Simulation summary

| compound | space group | system | method | remark | result |
|---|---|---|---|---|---|
| clean (100) surface of TiN | - | C atom (bonded to 3 H and Zn; one of 2 alike) of intact adsorbed ZnMe2, adsorbed at a surface density of 0.86 × 10¹⁴ per cm² | r²SCAN on r²SCAN+rVV10 geometries | the hole is probably overscreened in this small cell | C Bader charge (core-hole state, incl. hole charge) -1.19 e; ΔN_Bader of the adsorbate (core-hole state minus ground state, overestimates charge transfer) 0.49 |
| β-Si3N4(0001) with 6.0 F and 6.0 NH per nm² | - | etch step (*N)2SiF2 + HCl(g) → (*N)SiClF2 + *NH (HCl breaking the Si-N back bond; once the site has reacted with 1 HF; the site also has a dative bond to *NH2), 1.50 nm² cell | rev-vdW-DF2//r²SCAN+rVV10 | r2SCAN+rVV10 missed its lab check on barriers; other bonds change too | ΔE‡_rev 2.82 eV |
| NH₂ on acac-precovered Ir(211) (1.6 acac/nm²) | - | 1.82 nm² cell, acac: acetylacetonate | optB88-vdW//rev-vdW-DF2 | the same calculation in rev-vdW-DF2 missed its lab check on clean surfaces; the layer has a lower arrangement that the search missed; the search may have missed a lower arrangement of the layer; the clean surface's cell may differ in width | ΔΔE_ads vs. clean surface (positive = weaker binding) 0.14 eV |
| SiH₂I* on I-precovered Ni-terminated δ-Ni₂Si(100) (cell axes ordered b < a < c, 5.7 I per nm²) | - | slab area 1.05 × 10⁻¹⁴ cm² per cell | r²SCAN+rVV10//rev-vdW-DF2 | the same calculation in rev-vdW-DF2 missed its lab check on clean surfaces; an adsorbed state may be short-lived | formation energy w.r.t. SiH₄(g) + HI(g) + H₂(g) -1.72 eV |
| BaZrO₃ (perovskite, 8 f.u. cell, 1 Si in place of Zr) | - | σij = 0, space group Cm | r²SCAN+rVV10 | not checked against measurements; its symmetry isn't settled | Zr effective coordination number 5.8; max. Zr displacement from ideal site 0.10 Å; average bond length dav of Si 1.871 Å; shortest Si–X bond (X = any bonded atom) 1.805 Å; Si effective coordination number 5.4; max. Si displacement from ideal site 0.11 Å |
| an extra H atom in amorphous W36Si14N50 | - | mean over cells, without zero-point energy | DFT-r2SCAN | not checked against measurements; a site's energy may be too low, if the glass itself settled; a learned potential made the glass | incorporation energy per atom at the most stable site (H₂ gas reference) -0.53 eV |
| H₃PO₄ attack on a Si(OSiH₃)F₂-OSiH₃ cluster representing SiO₂ with Si–O bond rupture in aqueous medium | - | 6 extra explicit H2O, [etchant] = 1 M, associative pathway | PBE0-D3(BJ)/SMD//B3LYP-D4 | this method missed its lab check | largest free energy barrier at 25 °C measured from the reactants or any preceding minimum 69.1 kJ mol⁻¹; log10 of the Eyring rate constant per bond (s⁻¹) at 25 °C and 1 M etchant 0.7 |
| cubic Mo₃Si (trimolybdenum silicide) | Pm-3n | Auᵢ center | RPBE on r²SCAN geometries | not checked against measurements; it pushes an atom of Si off its site | solution energy of Au relative to bulk Au 6.90 eV |
| bare Si₀.₅Ge₀.₅(100)-p(2×2) with asymmetric dimers | - | one impact of a neutral 35 eV Ar atom, normal incidence, impact line 0.80 Å from a top Ge atom and 1.81 Å from another Ge atom 1.5 Å below the top, slab at 0 K | PBEsol on r²SCAN geometries | not checked against measurements; not converged with the k-mesh; one trajectory, not a mean | total-energy difference, final state (relaxed slab, departed species at rest) minus initial state (undisturbed slab, free projectile) 2.87 eV |
| gaseous Sn3(Me)6S3 in the saturated vapor over solid Sn3(Me)6S3 | - | molecular crystal, space group P21/c, 8 formula units per primitive cell | rev-vdW-DF2 | this method missed its lab check on differences between like compounds; melting and decomposition are ignored; this method overstates metal-organics' vapor pressures, on average over tenfold; this functional's sublimation energies depend on the pseudopotentials | mole fraction in the saturated vapor at a total pressure of 1 Torr 1 |
| HfSiO4 | I41/amd | N on O's site next to P on Si's site, charge -1, spin 1/2, about C1 symmetry, nucleus: O with 1 Si at 1.61 Å and 2 Hf at 2.18 to 2.19 Å, 2.19 Å from the atom with the most spin, the higher in isotropic coupling's size of 2 such | DFT-HSE06 | this charge is never the stable one | isotropic ¹⁷O HFCC 7.87 MHz; anisotropic ¹⁷O hyperfine coupling constant b (A∥ = a + 2b) -1.59 MHz; net spin within the atom's Voronoi cell 0.045 electrons; l = 0 projected spin population in the atom's PAW sphere -0.001 electrons; p-orbital spin population in the atom's PAW sphere -0.001 electrons |
| GaAs (gallium(III) arsenide) | - | Pt_Ga center, charge 0, spin 3/2, about Td symmetry, nucleus: Pt with 4 As at 2.44 Å, part of the defect and with the most spin | DD-PBE0 on HSE06 geometries | transition-metal guests' couplings missed their lab check; the ground state is unsure; much of the isotropic part may be the PAW potential's error; the orbital term is left out, and may be large | isotropic hyperfine interaction a_iso with platinum-195 -333 MHz |
| intermediate of the gas-phase ligand exchange Al(CH3)2Cl + Al(N(CH3)2)3 → Al(N(CH3)2)(CH3)Cl + Al(N(CH3)2)2(CH3) | - | singlet state, old and new bonds both present | ωB97X-D3(BJ) | - | Al–C separation for the bond that undergoes scission in the reaction 2.10 Å; Mayer bond order of the reaction's scissile Al–C bond 0.62; Al–N separation for the bond that undergoes scission in the reaction 1.96 Å; Mayer bond order of the reaction's scissile Al–N bond 0.64; Al–N distance (bond formed in the reaction) 1.92 Å; Mayer bond order of the Al–N bond formed in the reaction 0.67 |
| gas-phase ligand exchange between GaH₂(C₂H₅) and AlH₃ to form GaH₃ and AlH₂(C₂H₅) | - | - | ωB97X-D3(BJ) | - | length of the newly formed Ga–H bond in the first product 1.57 Å; Ga-H Mayer BO (bond formed, product 1) 0.96; Hirshfeld stockholder charge on the first product's gallium atom 0.40 e; distance between the newly bonded Al and C atoms in the second product 1.95 Å; second-product Mayer bond order for the newly created Al–C bond 1.03; q_Hirshfeld(Al) in product 2 0.51 e |
| rhombohedral ZnInGaO₄ (indium gallium zinc oxide) | R3m | As_O center, ordered structure, O site coordinated by 1 Ga and 3 Zn, neutral charge state, 1 unpaired electron | DFT-r2SCAN | - | off-centre shift of arsenic relative to the lattice site 0.25 Å |
| hexagonal NbSi₂ (niobium disilicide) | P6₂22 | interstitial P (Pᵢ) diffusion, along the migration path, P displaces a host Si atom and occupies its site | r²SCAN+rVV10 on rescaled r²SCAN geometries | not checked against measurements | migration energy Em along [001] excluding zero-point energy 0.79 eV; diffusion barrier along [001] with r2SCAN zero-point correction 0.77 eV |
| Ru(0001) with 1 ML of H in fcc sites | - | surface Ru atom (bonded to 2 H and 9 Ru, and to 2 C of the adsorbate; 0.2 Å above the adsorbate-free surface's top heavy atom) beside intact adsorbed C2H2, adsorbed at a surface density of 0.99 × 10¹⁴ per cm² | r²SCAN ΔSCF on r²SCAN+rVV10 geometries | at best metastable, as a reacted form is lower; a bond of the surface opens | binding energy of the Ru 3d5/2 photoemission line (zero at the Fermi level, calibrated using one measured line) 279.99 eV; Ru 3d5/2 relative binding energy (substrate line set to zero) -0.01 eV; initial-state component of the Ru 3d5/2 binding energy shift with respect to the substrate line -0.04 eV; Ru 3d5/2 final-state shift vs. the substrate line 0.03 eV |
| hexagonal CdSe (cadmium selenide) | P6₃mc | B4 structure, fully relaxed (pure) shear in the (0001)[1-100] system | HSE06 on r²SCAN geometries | on a coarse k-mesh that may miss the band edges | energy gap Eg at the strain of maximum r2SCAN stress 1.08 eV |
| amorphous In-Ga oxide (In:Ga = 1:5) | - | Ga atom (bonded to 4 O; to 5 O without the defect; 2.85 Å from the defect) at interstitial H (charge +1; as a hydroxyl; nearest metals Ga at 2.3 Å, Ga at 2.5 Å, In at 2.8 Å, Ga at 2.8 Å and In at 3.3 Å) | LAK on r²SCAN geometries | such values missed their lab check; a learned potential made the glass; includes a lasting rearrangement of the glass | C_Q(⁷¹Ga) 27.6 MHz |
| monoclinic zirconium oxide | P2₁/c | La_Zr–Hᵢ, charge -2, atom: Zr with 7 O at 1.99 to 2.33 Å and 1 H at 2.10 Å, 2.1 Å from the defect | DFT-r2SCAN | - | ground-state Bader charge of Zr 2.59 e; Bader charge difference Δq of Zr (defective minus pristine crystal) -0.07 e |
| non-crystalline In-Zn oxide of metal composition In:Zn = 5:1 | - | O atom (bonded to 3 In and 1 Zn at 1.92 to 2.22 Å), quenched structure 4, no defects | LAK on r²SCAN geometries | such values missed their lab check; a learned potential made the glass | nuclear quadrupole coupling constant C_Q of ¹⁷O -1.92 MHz |
| gaseous MgPh2 | - | name: diphenylmagnesium | ωB97M-V//ωB97X-D3(BJ) | - | positive-ion energy change on relaxing from the neutral's geometry -0.78 eV |
| amorphous In-Zn oxide (In:Zn = 1:5) | - | O atom (neighbours Zn at 1.94 Å (which has 5 O), Zn at 1.98 Å (5 O), Zn at 2.01 Å (4 O), In at 2.26 Å (6 O)), defect-free, quenched sample 2, 1 eV broadening, energy scale calibrated to ZnO's measured peak | LAK with a full core hole on r²SCAN geometries | such values missed their lab check; a learned potential made the glass | rising-edge energy at 0.25 Mb in the O K-edge absorption spectrum 531.83 eV; intensity-weighted mean energy of the O K-edge absorption (528–548 eV) 538.43 eV; energy of the 1st of 2 peaks in the oxygen K-edge X-ray absorption spectrum 534.1 eV; photon energy of O K-edge absorption peak 2 of 2 537.5 eV |
| HfZrO4 | Pc | C on O's site next to Mg on Hf's site, an ordered alloy, in its lowest form at each charge | DFT-HSE06 | the supercell may bias an open shell's anisotropy; a charge isn't stable at this strain; not checked against measurements | change in defect formation energy at +2% biaxial strain in the (001) plane for charge state -1, with the Fermi level at the VBM -61 meV |